When tetragonal ZnInAlTe4 (I-4, tetragonal) is calculated with r2SCAN, the theoretical Eg^dir is 1.549 eV.